Calculated properties

* HfTa4Si3 in I4/mcm, (101) surface, 4.5 Å film: DFT-r2SCAN specific surface energy 2.1 J/m2
* ordered Cd0.5Hg0.5S(110) surface in I-42d, 4.1-Å-thick slab: DFT-r2SCAN specific surface energy 0.3 J/m2
* Rb2TeCl6 (rubidium hexachlorotellurate) in I4/m, (101) face, 17.7-Å-thick slab: DFT (LDA) (remark: doubtful: it includes the strain energy of another functional's geometry) specific surface energy 0.2 J/m2
* VPt5Ni6(001) surface in Immm, 11.3-Å-thick slab: DFT-r2SCAN specific surface energy 2.1 J/m2
* Ti2TaRu3(100) surface in Cmmm, 8.7-Å-thick slab: DFT (LDA) (remark: doubtful: it includes the strain energy of another functional's geometry) specific surface energy 2.8 J/m2
* YbMn2Ge2 in I4/mmm, (100) surface, 3.9 Å film: PET-OMat-S (machine-learned potential) specific surface energy 1.5 J/m2
* Ni3Cu2(10-11) surface in R-3m, 6.4-Å-thick slab: PET-OMat-S (machine-learned potential) specific surface energy 2.1 J/m2
* La2Zr2O5Te2(101) surface in I4/mmm, 4.1-Å-thick slab: DFT-r2SCAN specific surface energy 0.8 J/m2
* YNiGe2(001) surface in Cmcm, 4.1-Å-thick slab: DFT-HSE06 (remark: doubtful: it includes the strain energy of another functional's geometry) specific surface energy 1.3 J/m2
* NdH2O2Cl(010) surface in P2_1/m, 3.8-Å-thick slab: MACE-MPA-0 (machine-learned potential) specific surface energy 0.4 J/m2
* SrCu2Se2 in P-3m1, (11-20) surface, 8.2 Å film: r²SCAN+D3(BJ) specific surface energy 0.6 J/m2
* Ti3Ni3Ge2Si in P-62m, (10-10) surface, 16.0 Å film: HSE12s (remark: doubtful: it includes the strain energy of another functional's geometry) specific surface energy 2.5 J/m2
* ordered In0.75Ga0.25As(11-20) surface in P3m1, 6.3-Å-thick slab: DFT-r2SCAN specific surface energy 0.5 J/m2
* Sc3As2(010) surface in Pnma, 7.7-Å-thick slab: r²SCAN+D3(BJ) (remark: doubtful: it includes the strain energy of another functional's geometry) specific surface energy 1.7 J/m2
* cubic elpasolite Cs2KInCl6(110) surface, 11.5-Å-thick slab: DFT-HSE06 specific surface energy 0.2 J/m2
* PtNiCu6(010) surface in C2/m, 9.1-Å-thick slab: SOGGA (remark: doubtful: it includes the strain energy of another functional's geometry) specific surface energy 2.1 J/m2